Simulation summary

compound  space group  system  functional  remark  result
diamond cubic Si  Fd-3m  B on Si's site next to interstitial Si, net spin 0 μB at charge +1 and 1 μB at charge 0  HISS  one charge is never the lowest (negative U); the carrier changes its orbital on the way; from an extrapolated curve; such barriers missed their lab check, and real ones can be far lower  ΔEb for electron capture, q = +1 (classical, from potential energy curves along the configuration coordinate) 0.13 eV; electron capture barrier from Marcus theory (initial charge state +1) 0.07 eV; nonradiative hole capture barrier in the Marcus approximation, charge state 0 before capture 0.03 eV
InGaZnO4  P2/m  Al on Ga's site next to interstitial F, with its cations ordered, net spin 1 μB at charge 0 and 0 μB at charge -1  DD-r2SCAN  the carrier changes its orbital on the way; such barriers missed their lab check, and real ones can be far lower  ΔEb for electron capture, q = 0 (classical, from potential energy curves along the configuration coordinate) 0.17 eV; electron capture barrier from Marcus theory (initial charge state 0) 0.22 eV; nonradiative hole capture barrier in the Marcus approximation, charge state -1 before capture 0.01 eV
m-HfO2  -  Li in an interstitial position adjacent to a Sr atom occupying a Hf lattice site, net spin 0 μB at charge +1 and 1 μB at charge 0  DD-r2SCAN  one charge is never the lowest (negative U); the carrier changes its orbital on the way; one vibration describes it poorly; the host also self-traps holes; from an extrapolated curve; such barriers missed their lab check, and real ones can be far lower  classical h⁺ capture barrier (CCD curve crossing, q_initial = 0) 1.08 eV; nonradiative hole capture barrier in the Marcus approximation, charge state 0 before capture 0.29 eV
zinc-blende GaAs  F-43m  Ga on As's site, net spin 3 μB at charge +1 and 2 μB at charge 0  HISS  the spin is unsure; from an extrapolated curve; such barriers missed their lab check, and real ones can be far lower  ΔEb for electron capture, q = +1 (classical, from potential energy curves along the configuration coordinate) 0.80 eV
4H-SiC  -  C self-interstitial adjacent to a P atom occupying a C lattice site, on the hexagonal site of C, net spin 1 μB at charge 0 and 0 μB at charge -1  r²SCAN  from an extrapolated curve; such barriers missed their lab check, and real ones can be far lower  classical h⁺ capture barrier (CCD curve crossing, q_initial = -1) 1.84 eV
diamond-cubic Ge  Fd-3m  substitutional P impurity adjacent to a substitutional Bi impurity, net spin 0 μB at charge +2 and 1 μB at charge +1  HSE  one charge is never the lowest (negative U); the pair isn't bound at some charges; such barriers missed their lab check, and real ones can be far lower  classical h⁺ capture barrier (CCD curve crossing, q_initial = +1) 0.01 eV
hexagonal GaN  -  H in an interstitial position adjacent to a P atom occupying a N lattice site, net spin 1 μB at charge 0 and 0 μB at charge -1, in a metastable form at charge 0  DD-r2SCAN  one charge is never the lowest (negative U); such barriers missed their lab check, and real ones can be far lower  ΔEb for electron capture, q = 0 (classical, from potential energy curves along the configuration coordinate) 0.11 eV; electron capture barrier from Marcus theory (initial charge state 0) 0.25 eV
rutile (TiO2)  -  Ru atom occupying a Ti lattice site, net spin 2 μB at charge 0 and 1 μB at charge -1  HSE  depends on the cell's size; such barriers missed their lab check, and real ones can be far lower  ΔEb for electron capture, q = 0 (classical, from potential energy curves along the configuration coordinate) 0.12 eV; electron capture barrier from Marcus theory (initial charge state 0) 0.10 eV
β-Ga2O3  C2/m  vanadium atom occupying a Ga lattice site, on the Ga site with 4 O neighbours at a mean 1.84 Å, net spin 0 μB at charge +2 and 1 μB at charge +1, in a metastable form at charge +1  r²SCAN  from an extrapolated curve; such barriers missed their lab check, and real ones can be far lower  ΔEb for electron capture, q = +2 (classical, from potential energy curves along the configuration coordinate) 0.03 eV
alpha-Al2O3  R-3c  W atom occupying an Al lattice site, net spin 1 μB at charge -2 and 0 μB at charge -3  HISS  one charge is never the lowest (negative U); one vibration describes it poorly; a lower state was found; such barriers missed their lab check, and real ones can be far lower  ΔEb for electron capture, q = -2 (classical, from potential energy curves along the configuration coordinate) 0.11 eV; electron capture barrier from Marcus theory (initial charge state -2) 0.06 eV
bixbyite In2O3  Ia-3  Te atom occupying an O lattice site, net spin 1 μB at charge +3 and 0 μB at charge +2, in a metastable form at charge +3  HISS  it has rearranged away from the named sites; one charge is never the lowest (negative U); one vibration describes it poorly; the host also self-traps holes; such barriers missed their lab check, and real ones can be far lower  classical h⁺ capture barrier (CCD curve crossing, q_initial = +2) 0.00 eV; nonradiative hole capture barrier in the Marcus approximation, charge state +2 before capture 0.00 eV
cubic GaP  -  Hg atom occupying a Ga lattice site, net spin 1 μB at charge 0 and 0 μB at charge -1  HSE  depends on the cell's size; from an extrapolated curve; such barriers missed their lab check, and real ones can be far lower  classical h⁺ capture barrier (CCD curve crossing, q_initial = -1) 0.07 eV
β-Si3N4  P63/m  C atom occupying a Si lattice site, net spin 1 μB at charge +1 and 0 μB at charge 0  DD-r2SCAN  one vibration describes it poorly; from an extrapolated curve; such barriers missed their lab check, and real ones can be far lower  classical h⁺ capture barrier (CCD curve crossing, q_initial = 0) 0.04 eV; nonradiative hole capture barrier in the Marcus approximation, charge state 0 before capture 0.02 eV
wurtzite ZnO  -  As atom occupying an O lattice site, net spin 0 μB at charge +3 and 1 μB at charge +2  DD-r2SCAN  it has rearranged away from the named sites; the same atoms are lower as another defect; a lower electronic state was found; one charge is never the lowest (negative U); one vibration describes it poorly; such barriers missed their lab check, and real ones can be far lower  classical h⁺ capture barrier (CCD curve crossing, q_initial = +2) 0.10 eV
ordered Hf0.5Zr0.5O2  Pc  S atom occupying an O lattice site, on the O site with 2 Hf + 2 Zr neighbours at a mean 2.19 Å, net spin 1 μB at charge +5 and 0 μB at charge +4, in a metastable form at charge +5  HISS  it has rearranged away from the named sites; one charge is never the lowest (negative U); an unsure charge correction; a lower structure may be missing; the host also self-traps holes; such barriers missed their lab check, and real ones can be far lower  classical h⁺ capture barrier (CCD curve crossing, q_initial = +4) 0.08 eV; nonradiative hole capture barrier in the Marcus approximation, charge state +4 before capture 0.09 eV
low quartz (SiO2)  -  Cu in an interstitial position adjacent to a C atom occupying an O lattice site, net spin 1 μB at charge -2 and 0 μB at charge -3, in a metastable form at charge -2  r²SCAN  one charge is never the lowest (negative U); an unsure charge correction; such barriers missed their lab check, and real ones can be far lower  ΔEb for electron capture, q = -2 (classical, from potential energy curves along the configuration coordinate) 0.05 eV; electron capture barrier from Marcus theory (initial charge state -2) 0.11 eV